Calculated properties

Q: What does PET-MAD-S 1.6 (machine-learned potential) give for orthorhombic ordered In0.875Al0.125N in Amm2 (remark: without LO-TO splitting)?
A: The highest zone-center phonon frequency is 631 cm⁻¹.

Q: What does PET-MAD-S 1.6 (machine-learned potential) give for rhombohedral Pb3CdSe2Te2 in R3m (remark: without LO-TO splitting)?
A: The highest zone-center phonon frequency is 146 cm⁻¹.

Q: What does DFT-LDA give for YP in Fm-3m (remark: without LO-TO splitting)?
A: The highest zone-center phonon frequency is 264 cm⁻¹.

Q: What does r²SCAN give for orthorhombic Cu7Ti2 in Fmmm (remark: without LO-TO splitting)?
A: The highest zone-center phonon frequency is 389 cm⁻¹.

Task: estimate the PET-OMAD-S (machine-learned potential) result for rhombohedral Sn3Ge6C in R3m (remark: without LO-TO splitting).
Answer: highest zone-center phonon frequency 524 cm⁻¹

Q: What does DFT-LDA give for TaPd in Pm-3m (remark: without LO-TO splitting)?
A: The highest zone-center phonon frequency is 103 cm⁻¹.

Q: What does GGA-PBEsol give for α-aluminum fluoride (remark: without LO-TO splitting)?
A: The highest zone-center phonon frequency is 695 cm⁻¹.

Q: What does GGA-PBEsol give for tetragonal CuOsSc2 in P4/mmm (remark: without LO-TO splitting)?
A: The highest zone-center phonon frequency is 316 cm⁻¹.

Task: estimate the PET-OMat-S (machine-learned potential) result for cubic NiBaSi in P213 (remark: without LO-TO splitting).
Answer: highest zone-center phonon frequency 301 cm⁻¹

Q: What does EAM (force field) give for monoclinic Ni4CoFe in P21/m (remark: without LO-TO splitting)?
A: The highest zone-center phonon frequency is 316 cm⁻¹.

Task: estimate the GGA-PBEsol result for monoclinic AlSc4SiNO8 in P21/c (remark: without LO-TO splitting).
Answer: highest zone-center phonon frequency 1031 cm⁻¹

Q: What does Stillinger-Weber (force field) give for tetragonal ordered Cd0.25Hg0.5Zn0.25Te in I-4 (remark: without LO-TO splitting)?
A: The highest zone-center phonon frequency is 251 cm⁻¹.

Task: estimate the rVV10 result for monoclinic C6H4Br2O2Se in Pc (remark: without LO-TO splitting).
Answer: highest zone-center phonon frequency 3053 cm⁻¹

Task: estimate the PET-OMat-S (machine-learned potential) result for hexagonal GaZnMg in P63/mmc (remark: without LO-TO splitting).
Answer: highest zone-center phonon frequency 249 cm⁻¹

Q: What does PET-OMat-S (machine-learned potential) give for tetragonal Pt12NbZrSb2 in I4/mmm (remark: without LO-TO splitting)?
A: The highest zone-center phonon frequency is 182 cm⁻¹.

Q: What does PET-OMAD-S (machine-learned potential) give for ZrTaN2 in Pmma (remark: without LO-TO splitting)?
A: The highest zone-center phonon frequency is 656 cm⁻¹.

Q: What does PET-OMat-S (machine-learned potential) give for PdCoIn4 in P4/mmm (remark: without LO-TO splitting)?
A: The highest zone-center phonon frequency is 178 cm⁻¹.

Q: What does SevenNet-0 (machine-learned potential) give for orthorhombic Sn3Cu2AuPd6 in Pmmm (-2.25% biaxial strain in the (010) plane, other dimensions held) (remark: without LO-TO splitting)?
A: The highest zone-center phonon frequency is 189 cm⁻¹.

Task: estimate the HSE result for rhombohedral Zr6CAs in R-3 (remark: without LO-TO splitting).
Answer: highest zone-center phonon frequency 638 cm⁻¹

Q: What does MACE-MPA-0 (machine-learned potential) give for monoclinic Y5Ge2O12 in C2/m (remark: without LO-TO splitting)?
A: The highest zone-center phonon frequency is 630 cm⁻¹.

Q: What does PET-OMat-S (machine-learned potential) give for tetragonal Pb4AlCu3Ca2 in P-4m2 (remark: without LO-TO splitting)?
A: The highest zone-center phonon frequency is 236 cm⁻¹.

Task: estimate the rev-vdW-DF2 result for Hf3PtS7Se in P3m1 (remark: without LO-TO splitting).
Answer: highest zone-center phonon frequency 327 cm⁻¹

Task: estimate the PET-OMat-S (machine-learned potential) result for tetragonal AlNi2Sc3 in P4/mmm (remark: without LO-TO splitting).
Answer: highest zone-center phonon frequency 286 cm⁻¹

Task: estimate the GGA-PBEsol result for tetragonal Bi4Hf5 in I4/m (remark: without LO-TO splitting).
Answer: highest zone-center phonon frequency 151 cm⁻¹